Calculated properties

* O6 Sn1 Ta2 (C2/m, no. 12), -1.6% biaxial strain in the (001) plane: HSE06 calculated energy gap 3.22 eV
* Ta2MnSe4 (C2/m), spins parallel: optB86b-vdW calculated energy gap 0.00 eV
* ordered CdSi0.5Ge0.5P1.5Sb0.5 (P1, no. 1): TASK calculated E_g^dir 1.560 eV
* Ag5 Ti1 (Cmmm, no. 65): LDA magnetic moment 0.18 μB/atom
* K2 O4 P1 Tl1 (Imm2, no. 44), +0.75% biaxial strain in the (001) plane: r²SCAN atomic volume 17.4 Å³ per atom
* ordered BaCaZnAs0.5P0.5Bi (Cm, no. 8), at 1.5 GPa: HSE06 calculated E_g^dir 0.877 eV
* TiSiC2 (P63mc): WC formation energy from the elements -0.11 eV atom⁻¹
* Fe1 Nb1 O6 Pb2 (Fm-3m, no. 225): HSE06 (remark: not the ground state) maximum local spin moment 4.239 μB [observed: PbFe0.5Nb0.5O3 (alloy, rhombohedral perovskite, R3): ordered moment 2.55 μB (polycrystal, for Fe, 4.2 K, neutron diffraction)]